Simulation summary

According to PET-OMAD-S (machine-learned potential), TiNbRu2 (P4/mmm, #123) has an elastic stiffness c44 of 77.62 GPa, an isotropic Poisson ratio (VRH) of 0.349, a speed of sound (longitudinal, polycrystalline) of 5.795 km s⁻¹, a transverse acoustic velocity vT in polycrystalline form of 2.789 km s⁻¹ and a θD^el of 380.4 K. According to PET-OMat-S (machine-learned potential), V2IrCo2 (P4/mbm, #127) has an elastic stiffness c44 of 93.92 GPa, a max. Γ phonon freq. (computed cell) of 325.9 cm⁻¹, an isotropic Poisson ratio (VRH) of 0.332, a speed of sound (longitudinal, polycrystalline) of 5.632 km s⁻¹, a transverse acoustic velocity vT in polycrystalline form of 2.828 km s⁻¹ and a θD^el of 408.9 K. At the PET-OMat-S (machine-learned potential) level, CoAg (P-3m1, #164) shows an elastic stiffness c44 of 28.86 GPa and an isotropic Poisson ratio (VRH) of 0.351. According to PBEsol, K2GeF6 (P-3m1) has an elastic stiffness c44 of 7.49 GPa, an isotropic Poisson ratio (VRH) of 0.313, a speed of sound (longitudinal, polycrystalline) of 3.699 km s⁻¹, a transverse acoustic velocity vT in polycrystalline form of 1.930 km s⁻¹ and a θD^el of 265.7 K. At the MACE-MPA-0 (machine-learned potential) level, Y2ScIn2 (P4/mbm, #127) shows an elastic stiffness c44 of 42.79 GPa, an isotropic Poisson ratio (VRH) of 0.285, a speed of sound (longitudinal, polycrystalline) of 4.091 km s⁻¹, a transverse acoustic velocity vT in polycrystalline form of 2.243 km s⁻¹ and a θD^el of 246.1 K. According to PET-OMat-S (machine-learned potential), Mo4Cr3 (I4/mmm, #139) has an elastic stiffness c44 of 77.62 GPa, an isotropic Poisson ratio (VRH) of 0.318, a speed of sound (longitudinal, polycrystalline) of 6.317 km s⁻¹, a transverse acoustic velocity vT in polycrystalline form of 3.263 km s⁻¹ and a θD^el of 450.7 K. According to PET-MAD-S 1.6 (machine-learned potential), Hf4GaSi (I422, #97) has an elastic stiffness c44 of 95.41 GPa, a max. Γ phonon freq. (computed cell) of 302.9 cm⁻¹, an isotropic Poisson ratio (VRH) of 0.222, a speed of sound (longitudinal, polycrystalline) of 4.278 km s⁻¹, a transverse acoustic velocity vT in polycrystalline form of 2.559 km s⁻¹ and a θD^el of 315.8 K. According to MEAM (force field), Mn2Fe5Co (R3m, #160) has an elastic stiffness c44 of 36.50 GPa, an isotropic Poisson ratio (VRH) of 0.374, a speed of sound (longitudinal, polycrystalline) of 5.407 km s⁻¹, a transverse acoustic velocity vT in polycrystalline form of 2.424 km s⁻¹ and a θD^el of 357.4 K. According to PET-OMAD-S (machine-learned potential), In3Bi3S8 (R-3m, #166) (remark: doubtful: it relaxed to a cell whose proportions differ from the given one's by over 8%) has an elastic stiffness c44 of 20.24 GPa, a max. Γ phonon freq. (computed cell) of 278.1 cm⁻¹, an isotropic Poisson ratio (VRH) of 0.328, a speed of sound (longitudinal, polycrystalline) of 3.315 km s⁻¹, a transverse acoustic velocity vT in polycrystalline form of 1.679 km s⁻¹ and a θD^el of 190.6 K. At the PET-OMat-S (machine-learned potential) level, Y6FeSn2 (P-62m) shows an elastic stiffness c44 of 33.53 GPa, an isotropic Poisson ratio (VRH) of 0.293, a speed of sound (longitudinal, polycrystalline) of 3.886 km s⁻¹, a transverse acoustic velocity vT in polycrystalline form of 2.101 km s⁻¹ and a θD^el of 231.4 K. At the PBEsol level, CsCrSe2 (R3m) shows an elastic stiffness c44 of 26.44 GPa, a maximum atom-resolved spin moment of 2.997 μ_B, an isotropic Poisson ratio (VRH) of 0.259, a speed of sound (longitudinal, polycrystalline) of 3.881 km s⁻¹, a transverse acoustic velocity vT in polycrystalline form of 2.212 km s⁻¹ and a θD^el of 249.8 K. According to PET-OMat-S (machine-learned potential), Fe7Si (I4/mmm, #139) has an elastic stiffness c44 of 125.1 GPa, an isotropic Poisson ratio (VRH) of 0.274, a speed of sound (longitudinal, polycrystalline) of 5.864 km s⁻¹, a transverse acoustic velocity vT in polycrystalline form of 3.271 km s⁻¹ and a θD^el of 484.3 K. According to EAM (force field), PdNi4Cu4 (I4/mmm, #139) has an elastic stiffness c44 of 89.49 GPa, an isotropic Poisson ratio (VRH) of 0.299, a speed of sound (longitudinal, polycrystalline) of 4.741 km s⁻¹, a transverse acoustic velocity vT in polycrystalline form of 2.537 km s⁻¹ and a θD^el of 371.0 K. According to PET-MAD-S 1.6 (machine-learned potential), Zr2Ge (I4/mcm, #140) has an elastic stiffness c44 of 77.96 GPa, an isotropic Poisson ratio (VRH) of 0.255, a speed of sound (longitudinal, polycrystalline) of 5.364 km s⁻¹, a transverse acoustic velocity vT in polycrystalline form of 3.076 km s⁻¹ and a θD^el of 373.6 K. At the PET-MAD-S 1.6 (machine-learned potential) level, KTlSe2 (I4/mcm) shows an elastic stiffness c44 of 9.42 GPa, an isotropic Poisson ratio (VRH) of 0.259, a speed of sound (longitudinal, polycrystalline) of 2.557 km s⁻¹, a transverse acoustic velocity vT in polycrystalline form of 1.459 km s⁻¹ and a θD^el of 156.1 K. According to MACE-MPA-0 (machine-learned potential), ScRuCo2C (P4/mmm, #123) has an elastic stiffness c44 of 74.43 GPa, an isotropic Poisson ratio (VRH) of 0.289, a speed of sound (longitudinal, polycrystalline) of 6.137 km s⁻¹, a transverse acoustic velocity vT in polycrystalline form of 3.344 km s⁻¹ and a θD^el of 486.6 K.